Simulation summary

At the DFT-LDA level, tetragonal (P42/nmc) Hf0.5Zr0.5O2:Ga with Ga at a cation-site fraction of 12.5% and compensating V_O at an O-site fraction of 3.12% (in-plane lattice fixed to the polar phase's (001) plane at 0% biaxial strain, most stable orientation of this phase, one Hf14Zr14Ga4O62 special quasirandom structure) (remark: not checked against measurements; the tetragonal cell is distorted, and is tetragonal only on average) shows a shortest edge of the pseudocubic cell of 4.975 Å, a middle edge of the pseudocubic cell of 5.005 Å and a longest edge of the pseudocubic cell of 5.192 Å.
According to DFT-LDA, Ti-doped polar orthorhombic ZrO2 (Pca2₁) with Ti on 6.25% of cation sites (in-plane lattice fixed to the polar phase's (001) plane at +1% biaxial strain, most stable orientation of this phase, one Zr30Ti2O64 special quasirandom structure) (remark: not checked against measurements) has a shortest edge of the pseudocubic cell of 4.966 Å, a middle edge of the pseudocubic cell of 5.045 Å and a longest edge of the pseudocubic cell of 5.253 Å.
According to HSE06 hybrid DFT, tetragonal (P42/nmc) Hf0.5Zr0.5O2:Lu with Lu at a cation-site fraction of 12.5% and compensating V_O at an O-site fraction of 3.12% (zero external stress, random alloy modelled by one Hf14Zr14Lu4O62 SQS) (remark: not checked against measurements) has a shortest edge of the pseudocubic cell of 5.103 Å, a middle edge of the pseudocubic cell of 5.118 Å and a longest edge of the pseudocubic cell of 5.128 Å.
According to r2SCAN+rVV10, Al-doped polar orthorhombic Hf0.5Zr0.5O2 (Pca2₁) with Al on 6.25% of cation sites and charge-compensating vacancies on 1.56% of O sites (in-plane lattice fixed to the polar phase's (001) plane at -1% biaxial strain, most stable orientation of this phase, one Hf15Zr15Al2O63 special quasirandom structure) (remark: not checked against measurements) has a shortest edge of the pseudocubic cell of 4.969 Å, a middle edge of the pseudocubic cell of 5.081 Å and a longest edge of the pseudocubic cell of 5.188 Å.
At the GGA-PBEsol level, tetragonal (P42/nmc) ZrO2 with Zn on 3.12% of the cation sites and compensating vacancies on 1.56% of the O sites (clamped to the polar phase's (001) plane at -2% biaxial strain, in its own lowest orientation, one quasi-random Zr31ZnO63 cell) (remark: not checked against measurements) shows a shortest edge of the pseudocubic cell of 4.948 Å, a middle edge of the pseudocubic cell of 5.146 Å and a longest edge of the pseudocubic cell of 5.191 Å.
At the r2SCAN+rVV10 level, ZrO2:La (6.25 cat%) in the monoclinic P21/c phase with compensating V_O on 1.56% of sites (in-plane lattice fixed to the polar phase's (001) plane at +3% biaxial strain, most stable orientation of this phase, one Zr30La2O63 special quasirandom structure) (remark: not checked against measurements) shows a shortest edge of the pseudocubic cell of 5.141 Å, a middle edge of the pseudocubic cell of 5.239 Å and a longest edge of the pseudocubic cell of 5.459 Å.
At the r2SCAN+rVV10 level, tetragonal (P42/nmc) Hf0.5Zr0.5O2:Ba with Ba at a cation-site fraction of 6.25% and compensating V_O at an O-site fraction of 3.12% (in-plane lattice fixed to the polar phase's (001) plane at +2% biaxial strain, most stable orientation of this phase, one Hf15Zr15Ba2O62 special quasirandom structure) (remark: not checked against measurements; the tetragonal cell is distorted, and is tetragonal only on average) shows a shortest edge of the pseudocubic cell of 5.067 Å, a middle edge of the pseudocubic cell of 5.136 Å and a longest edge of the pseudocubic cell of 5.403 Å.
At the DFT-LDA level, the tetragonal P42/nmc phase of Hf0.5Zr0.5O2 with La (6.25% of cation sites) and Sc (6.25% of cation sites), charge-balanced by vacancies on 3.12% of the O sublattice (zero external stress, random alloy modelled by one Hf14Zr14La2Sc2O62 SQS) (remark: not checked against measurements) shows a shortest edge of the pseudocubic cell of 5.067 Å, a middle edge of the pseudocubic cell of 5.068 Å and a longest edge of the pseudocubic cell of 5.091 Å.